[r2SCAN] hexagonal Ti4InBiN2 in P-6m2, #187, B replacing N, 1 in 8: near-Fermi-level density of states (DOS, window half-width ≈ 0.4 eV) = 0.612 states/eV per atom
[LDA] orthorhombic CrMoC in Ima2, #46: near-Fermi-level density of states (DOS, window half-width ≈ 0.4 eV) = 0.824 states/eV per atom
[HSE06] triclinic Hf4Ti2CN5 in P1, #1, neutral vacant Hf site (site 2 of 4), 24-atom cell: near-Fermi-level density of states (DOS, window half-width ≈ 0.4 eV) = 0.220 states/eV per atom
[HSE06] tetragonal La2Au4CuGa3 in P-4m2, #115, Pd replacing Au (site 3 of 3), 25% Pd: near-Fermi-level density of states (DOS, window half-width ≈ 0.4 eV) = 0.464 states/eV per atom